Calculated properties

YMn2Al2C (P4/mmm), neutral Mn-on-Al antisite, 24-atom cell
functional: r2SCAN meta-GGA
electronic density of states near the Fermi level (within about 0.4 eV): 0.450 states/eV per atom
DOS spin polarization near E_F: -18.42 %
total magnetization of the cell: 14.35 μB
largest on-site spin moment: 3.675 μB

Zr3AlC2 MAX phase
functional: TM
electronic density of states near the Fermi level (within about 0.4 eV): 0.308 states/eV per atom

TiFe3C (Pm-3m), W substituting for Ti, 1 in 8
functional: r2SCAN meta-GGA
electronic density of states near the Fermi level (within about 0.4 eV): 0.567 states/eV per atom

Y3Ru2In intermetallic (P4/mmm), lead replacing indium, 1 in every 4 substituted
functional: DFT (PBEsol)
ΔE_sub: 0.05 eV

Rh3NiZn4 intermetallic (P4/mmm), gold replacing rhodium (8-fold site), 1 in every 12 substituted
functional: DFT (PBEsol)
ΔE_sub: -0.17 eV

MnNi2Zn intermetallic (I4/mmm), (1 0 0) surface, 5.6-Å-thick slab
functional: WC
work function φ: 4.31 eV

YCu2O4 (yttrium copper oxide) (C2/c), phosphorus replacing oxygen, 1 in every 16 substituted
functional: r2SCAN meta-GGA
a-axis lattice constant: 8.062 Å
lattice parameter b: 9.689 Å
lattice parameter c: 5.770 Å
average bond length at the dopant site (2 nearest neighbors): 1.860 Å
relative change in volume per atom: 6.287 %

cubic BaMoO3, scandium replacing barium, dopant: Sc, 25%
functional: HSE06 hybrid DFT
remark: doubtful: the cell's symmetry or starting geometry may have kept it from a lower structure
electronic density of states near the Fermi level (within about 0.4 eV): 0.453 states/eV per atom